DFT results

formula, space group, case, method, computed energy gap [eV]
monoclinic Ga6P5Sb(010) slab, Cm, thickness t = 5.9 Å, HSE06 hybrid DFT, 0.44
monoclinic GeLi2PbS3Se(010) slab, Cm, thickness t = 18.4 Å, HSE03, 2.64
tetragonal O4Sr5(001) slab, I4/m, thickness t = 10.4 Å, HISS+SOC, 0.65
tetragonal Bi2SiTi4(101) slab, I4/mcm, thickness t = 8.9 Å, optB88-vdW, 0.00
orthorhombic AlGaIrMn2PtRh2, I212121, -, WC, 0.00
hexagonal GaMnNi6, P-6m2, -, DFT-LDA, 0.00
tetragonal IrTaTi2(110) slab, P4/mmm, thickness t = 4.4 Å, HSE06 hybrid DFT, 0.00
monoclinic As6LaY5(010) slab, C2/m, thickness t = 18.5 Å, HISS, 0.00
monoclinic As2AuIn(010) slab, C2/m, thickness t = 7.4 Å, r2SCAN+SOC, 0.00
rhombohedral ordered In0.75Ga0.25As0.25Sb0.75(11-20) slab, R3m, thickness t = 4.5 Å, r2SCAN+D3(BJ), 1.41
LaAg2Sn, P63/mmc, "(10-10) surface, 12.4 Å film", HSE06 hybrid DFT, 0.00
monoclinic ordered Pb2SnSTe0.5Se1.5, Cm, -, HSE06 hybrid DFT, 0.64